Calculated properties

[PET-OMAD-S (machine-learned potential)] BiAsSe3 (R3m) (remark: doubtful: it includes the strain energy of another functional's geometry): E_f = -0.2 eV per atom
[DFT-r2SCAN] tetragonal MgIn2Ga (I-4m2, No. 119): cell length a = 4.419 Å, cell length c = 9.125 Å, ρ = 6.031 g/cc, mean nearest-neighbour distance = 3.125 Å
[DFT-PBEsol] monoclinic Cu2CaSiSSe3 (Cm, No. 8): E_f = -0.7 eV per atom
[DFT-PBEsol] rhombohedral ZnMn2CrO6 (R3, No. 146), (0001) plane strained biaxially by +1.5%, remaining dimensions unchanged: maximum site-projected spin moment = 3.154 Bohr magnetons, strain energy per atom = 5.877 meV/atom, mean biaxial stress (tension positive) = 6.908 GPa